Calculated properties

Compound & Space group & Case & Method & Remark & Result \\
\hline
hydroxylated monoclinic ZrO2(-111), with 4.5 bridging OH per nm² & - & C atom (in C3H5O2; bonded to 2 O and C) of reacted EtCOOH (split into C3H5O2 (on Zr) and H (on O)), coverage 0.75 per nm² & r²SCAN ΔSCF on r²SCAN+rVV10 geometries & not checked against measurements; other products may be lower & initial-state part of the C 1s shift (relative to C bonded to 2 O and C in gaseous EtCOOH) -0.12 eV \\
pristine (010) facet of Pnma NiSi (smallest lattice constant b) & - & C atom (bonded to H, 2 C and Mg; one of 5 alike) of intact adsorbed MgCp2, coverage 0.89 × 10¹⁴ cm⁻² & r²SCAN ΔSCF on r²SCAN+rVV10 geometries & not checked against measurements; the thin slab distorts; the surface is metastable, as it has a lower form; partly dissociated, with a bond stretched by over 18%; at best metastable, as a reacted form is lower & initial-state part of the C 1s shift (relative to C bonded to H, 2 C and Mg in gaseous MgCp2, after adding the adsorbate-free surface's work function) 0.70 eV \\
Ru(0001) slab with an ordered (2×2) overlayer of O adatoms in threefold hcp positions (¼ monolayer) & - & C atom (in C6H18N3Ti; bonded to 3 H and N; one of 6 alike) of the adsorbed product of the step Ti(NMe2)4 → Ti(NMe2)3* + NMe2*, coverage 0.99 × 10¹⁴ cm⁻² & r²SCAN ΔSCF on r²SCAN+rVV10 geometries & not checked against measurements; the product may have lower forms & initial-state part of the C 1s shift (relative to C bonded to 3 H and N in gaseous Ti(NMe2)4, after adding the adsorbate-free surface's work function) 1.60 eV \\
clean (100)-oriented TiN surface & - & C atom (bonded to 3 H and N; one of 6 alike) of intact adsorbed SiH(NMe2)3, coverage 0.86 × 10¹⁴ cm⁻² & r²SCAN ΔSCF on r²SCAN+rVV10 geometries & not checked against measurements & initial-state part of the C 1s shift (relative to C bonded to 3 H and N in gaseous SiH(NMe2)3, after adding the adsorbate-free surface's work function) 0.28 eV \\
non-crystalline Al$_{2}$O$_{3}$ carrying 7.2 OH per nm² of surface & - & C atom (bonded to 2 O and C) of intact adsorbed tBuCOOH, coverage 0.90 × 10¹⁴ cm⁻² & r²SCAN ΔSCF on r²SCAN+rVV10 geometries & not checked against measurements; one small patch, and a learned potential made the glass; the surface is metastable, as it has a lower form & initial-state part of the C 1s shift (relative to C bonded to 2 O and C in gaseous tBuCOOH) 1.41 eV \\
Mo(110) with one threefold-site O atom per two top-layer Mo atoms (2×1 periodicity) & - & C atom (bonded to 2 H and 2 C; C-C 1.52 Å) of intact adsorbed BuSH, coverage 0.89 × 10¹⁴ cm⁻² & r²SCAN ΔSCF on r²SCAN+rVV10 geometries & not checked against measurements; at best metastable, as a reacted form is lower & initial-state part of the C 1s shift (relative to C bonded to 2 H and 2 C in gaseous BuSH, 1.52 and 1.53 Å from its heavy neighbours, after adding the adsorbate-free surface's work function) 0.96 eV \\
amorphous SiO$_{2}$ after drying, with 1.4 free OH/nm² and exposed, strained Si centers & - & C atom (bonded to 3 F and C) of intact adsorbed CF3COOH, coverage 0.69 × 10¹⁴ cm⁻² & r²SCAN ΔSCF on r²SCAN+rVV10 geometries & not checked against measurements; one small patch, and a learned potential made the glass; the surface is metastable, as it has a lower form; at best metastable, as a reacted form is lower & initial-state contribution to the C 1s core-level shift relative to C bonded to 3 F and C in gas-phase CF$_{3}$COOH 1.47 eV \\
beta-Ga2O3 & C2/m & C on O's site next to C on O's site, charge +2, on the O site with 3 Ga at 1.84 to 1.94 Å, atom: C with 1 C at 1.25 Å and 1 Ga at 2.01 Å, part of the defect & r²SCAN ΔSCF & such values missed their lab check & C 1s initial-state CLS vs. C_i (q = +4) -6.04 eV \\